We ran DFT-PBEsol on Zr2Sn intermetallic (No. 194) and found that its K_0 is 117 GPa. We ran DFT-r2SCAN on ordered In0.5Al0.5N (No. 26) and found that its K_0 is 172 GPa. We ran DFT-r2SCAN on LiCsB2C14 (No. 51) and found that its K_0 is 115 GPa. We ran DFT-r2SCAN on Ba2Al9 intermetallic (No. 167) and found that its K_0 is 50 GPa. We ran r2SCAN+rVV10 on KRhSb (potassium rhodium antimonide) (No. 129) and found that its K_0 is 21 GPa. We ran DFT-r2SCAN on Lu6Pd16In7 intermetallic (No. 225) and found that its K_0 is 120 GPa. When ScMgPd2 (Fm-3m) is calculated with DFT-r2SCAN, the K_0 is 112 GPa. When Li4Sc7Zr10N19 (lithium scandium zirconium nitride) (No. 156) is calculated with DFT-r2SCAN, the K_0 is 201 GPa. We ran DFT-r2SCAN on dysprosium tungstate (No. 167) and found that its K_0 is 49 GPa. We ran DFT-r2SCAN on Cd5Be2O7 (cadmium beryllium oxide) (No. 9) and found that its K_0 is 128 GPa. We ran r2SCAN+rVV10 on Y2CClF (No. 156) and found that its K_0 is 77 GPa. We ran r2SCAN+rVV10 on Ga4Ge9P10Te3 (No. 200) and found that its K_0 is 80 GPa. We ran DFT-r2SCAN on Nb7VN12 (niobium vanadium nitride) (No. 6) and found that its K_0 is 316 GPa. We ran r2SCAN+U+rVV10 on GdTi14Ge16TaO48 (No. 146) and found that its K_0 is 48 GPa. When MnCo intermetallic (No. 65) is calculated with DFT-r2SCAN, the K_0 is 137 GPa. We ran r2SCAN+rVV10 on Cu3Ga4Se8 (copper gallium selenide) (No. 6) and found that its K_0 is 57 GPa. We ran DFT-r2SCAN on Mo3Al2C (molybdenum aluminum carbide) (No. 213) and found that its K_0 is 232 GPa. As measured, Mo3Al2C (P4132) has a bulk modulus of 221 GPa (β-Mn type, polycrystal, 298 K, high-pressure synchrotron XRD). We ran DFT-r2SCAN on Hf8ZnCd3Ca4O24 (No. 6) and found that its K_0 is 175 GPa. When Li29MgZnO(CN2)15(NH2) (No. 1) is calculated with r2SCAN+rVV10, the K_0 is 50 GPa. When V3Ga2N (vanadium gallium nitride) (No. 213) is calculated with DFT-r2SCAN, the K_0 is 215 GPa. When GaIrNiSrGe (No. 129) is calculated with DFT-r2SCAN, the K_0 is 114 GPa. We ran r2SCAN+U on FeOF (Pnma) and found that its K_0 is 129 GPa. When AlLiSiTe2Se2 (No. 5) is calculated with r2SCAN+rVV10, the K_0 is 29 GPa. When IrPd2Sb3 (Pnma) is calculated with DFT-r2SCAN, the K_0 is 131 GPa.